Computed values

| formula | case | theory | remark | result |
|---|---|---|---|---|
| amorphous In-Ga-Zn-O (In:Ga:Zn = 5:1:3) | O atom (bonded to 1 In, 2 Ga and 1 Zn at 1.90 to 2.25 Å), quenched structure 6, no defects | HSE06 on r2SCAN geometries | such values missed their lab check; a learned potential made the glass | quadrupole coupling C_Q of ¹⁷O 1.75 MHz |
| amorphous Ga-Zn mixed oxide with a molar Ga-to-Zn ratio of 2:1 | O atom (bonded to 2 Ga and 1 Zn; 3.65 Å from the defect) at an O vacancy holding one H (charge +1; as H on metal; the missing O was bonded to 2 Ga and 1 Zn; nearest metals Ga at 1.9 Å, Zn at 2.0 Å, Ga at 2.5 Å, Ga at 2.5 Å and Zn at 3.5 Å) | r²SCAN | such values missed their lab check; a learned potential made the glass; includes a lasting rearrangement of the glass | quadrupole coupling C_Q of ¹⁷O 5.39 MHz; field-gradient asymmetry η 0.45 |
| amorphous In-Ga mixed oxide with a molar In-to-Ga ratio of 1:1 | O atom (bonded to 4 In; 3.07 Å from the defect) at an O vacancy (charge +2; the missing O was bonded to 2 In and 1 Ga; nearest metals In at 2.3 Å, In at 2.4 Å, Ga at 3.3 Å, In at 3.4 Å and In at 3.6 Å) | LAK on r2SCAN geometries | such values missed their lab check; a learned potential made the glass | quadrupole coupling C_Q of ¹⁷O -1.63 MHz |
| amorphous Ga-Zn oxide (Ga:Zn = 5:1) | O atom (bonded to 3 Ga; 2.90 Å from the defect) at an O vacancy holding one H (charge +1; as H on metal; the missing O was bonded to 2 Ga and 1 Zn; nearest metals Ga at 1.8 Å, Ga at 2.2 Å, Zn at 2.4 Å, Ga at 2.9 Å and Ga at 3.1 Å) | HSE06 on r2SCAN geometries | such values missed their lab check; a learned potential made the glass | quadrupole coupling C_Q of ¹⁷O 6.27 MHz |
| amorphous In-Zn oxide (In:Zn = 1:2) | O atom (bonded to 2 In and 2 Zn; 2.30 Å from the defect) at an O vacancy holding two H (charge +2; as one H on metal and a hydroxyl; the missing O was bonded to 2 In and 2 Zn; nearest metals Zn at 1.9 Å, In at 2.4 Å, Zn at 2.7 Å, In at 2.7 Å and Zn at 3.1 Å) | r²SCAN | such values missed their lab check; a learned potential made the glass | quadrupole coupling C_Q of ¹⁷O -1.55 MHz; field-gradient asymmetry η 0.02 |
| amorphous In-Ga mixed oxide with a molar In-to-Ga ratio of 1:2 | O atom (bonded to 3 Ga; 2.98 Å from the defect) at interstitial H (charge +1; as a hydroxyl; nearest metals Ga at 2.6 Å, Ga at 2.6 Å, Ga at 2.7 Å, Ga at 3.1 Å and In at 3.3 Å) | r²SCAN | such values missed their lab check; a learned potential made the glass; includes a lasting rearrangement of the glass | quadrupole coupling C_Q of ¹⁷O 6.11 MHz; field-gradient asymmetry η 0.34 |
| amorphous InGaZnO4 | O atom (bonded to 1 In, 2 Ga and 1 Zn; 3.25 Å from the defect) at interstitial H (charge -1; as H on metal; nearest metals In at 1.8 Å, In at 2.2 Å, Zn at 2.4 Å, Ga at 3.1 Å and Ga at 3.3 Å) | r²SCAN | such values missed their lab check; a learned potential made the glass; usually not the lowest form at this charge; includes a lasting rearrangement of the glass | quadrupole coupling C_Q of ¹⁷O -2.16 MHz; field-gradient asymmetry η 0.55 |
| amorphous Ga-Zn mixed oxide with a molar Ga-to-Zn ratio of 1:2 | O atom (bonded to 1 Ga and 3 Zn; 3.34 Å from the defect) at an O vacancy holding one H (charge -1; as H on metal; the missing O was bonded to 3 Ga; nearest metals Ga at 1.5 Å, Ga at 1.9 Å, Ga at 2.0 Å, Zn at 2.5 Å and Zn at 3.4 Å) | LAK on r2SCAN geometries | such values missed their lab check; a learned potential made the glass; it may ionize in a larger cell; metals trap two of the electrons, and in HSE06 such forms are almost never as stable as charge +1 | quadrupole coupling C_Q of ¹⁷O 2.88 MHz |
| amorphous In-Ga mixed oxide with a molar In-to-Ga ratio of 3:1 | O atom (bonded to 3 In; 3.12 Å from the defect) at an O vacancy holding one H (charge -1; as H on metal; the missing O was bonded to 4 In; nearest metals In at 2.0 Å, In at 2.3 Å, In at 2.3 Å, In at 2.3 Å and In at 3.6 Å) | r²SCAN | such values missed their lab check; a learned potential made the glass; it may ionize in a larger cell; metals trap two of the electrons, and in HSE06 such forms are almost never as stable as charge +1 | quadrupole coupling C_Q of ¹⁷O 4.52 MHz; field-gradient asymmetry η 0.38 |
| non-crystalline Ga2O3 | O atom (bonded to 3 Ga; 3.57 Å from the defect) at interstitial H (charge -1; as a hydroxyl; nearest metals Ga at 2.4 Å, Ga at 2.5 Å, Ga at 2.8 Å, Ga at 3.0 Å and Ga at 3.0 Å) | HSE06 on r2SCAN geometries | such values missed their lab check; a learned potential made the glass; metals trap two of the electrons; includes a lasting rearrangement of the glass; the sign means little, as η is near 1 | quadrupole coupling C_Q of ¹⁷O 4.87 MHz |
| amorphous In-Ga-Zn-O (In:Ga:Zn = 2:1:1) | O atom (bonded to 2 In, 1 Ga and 1 Zn; 2.84 Å from the defect) at an O vacancy holding one H (charge +1; as H on metal; the missing O was bonded to 1 In, 2 Ga and 1 Zn; nearest metals Ga at 1.8 Å, Zn at 1.8 Å, In at 2.2 Å, Ga at 2.9 Å and In at 3.7 Å) | HSE06 on r2SCAN geometries | such values missed their lab check; a learned potential made the glass | quadrupole coupling C_Q of ¹⁷O 2.27 MHz |
| amorphous In-Ga-Zn oxide (In:Ga:Zn = 1:1:2) | O atom (bonded to 1 Ga and 2 Zn; 3.30 Å from the defect) at an O vacancy with one H 3.4 Å away (charge -1; as H on metal; the missing O was bonded to 1 Ga and 3 Zn; the metals nearest to the vacant site are Zn at 1.5 Å, Ga at 1.6 Å, Zn at 2.8 Å, Zn at 3.3 Å and Zn at 3.4 Å) | HSE06 on r2SCAN geometries | such values missed their lab check; a learned potential made the glass; metals trap two of the electrons, and in HSE06 such forms are almost never as stable as charge +1 | quadrupole coupling C_Q of ¹⁷O 5.37 MHz |
| amorphous In-Ga oxide (In:Ga = 1:5) | O atom (bonded to 1 In and 2 Ga; 3.03 Å from the defect) at an O vacancy holding one H (charge -1; as H on metal; the missing O was bonded to 1 In and 2 Ga; nearest metals Ga at 1.3 Å, Ga at 2.0 Å, In at 2.2 Å, Ga at 3.5 Å and Ga at 3.6 Å) | HSE06 on r2SCAN geometries | such values missed their lab check; a learned potential made the glass; metals trap two of the electrons, and in HSE06 such forms are almost never as stable as charge +1 | quadrupole coupling C_Q of ¹⁷O 4.23 MHz |
| amorphous In-Ga-Zn oxide (In:Ga:Zn = 4:1:1) | O atom (bonded to 2 In and 1 Zn; to 3 In and 1 Zn without the defect; 1.77 Å from the defect) at interstitial H (charge +1; as a hydroxyl; nearest metals Ga at 2.7 Å, In at 2.7 Å, In at 2.8 Å, In at 2.9 Å and In at 3.0 Å) | r²SCAN | such values missed their lab check; a learned potential made the glass; includes a lasting rearrangement of the glass | quadrupole coupling C_Q of ¹⁷O 3.04 MHz; field-gradient asymmetry η 0.51 |
| amorphous In-Zn mixed oxide with a molar In-to-Zn ratio of 5:1 | O atom (bonded to 2 In and 2 Zn; 3.31 Å from the defect) at an O vacancy holding one H (charge -1; as H on metal; the missing O was bonded to 4 In; nearest metals In at 1.9 Å, In at 2.0 Å, In at 2.3 Å, In at 2.9 Å and Zn at 3.7 Å) | HSE06 on r2SCAN geometries | such values missed their lab check; a learned potential made the glass; it may ionize in a larger cell; metals trap two of the electrons, and in HSE06 such forms are almost never as stable as charge +1 | quadrupole coupling C_Q of ¹⁷O -3.34 MHz |
| amorphous In-Ga oxide (In:Ga = 2:1) | O atom (bonded to 2 In and 1 Ga at 1.86 to 2.21 Å), defect-free, quenched sample 5 | HSE06 on r2SCAN geometries | such values missed their lab check; a learned potential made the glass; the sign means little, as η is near 1 | quadrupole coupling C_Q of ¹⁷O 5.61 MHz |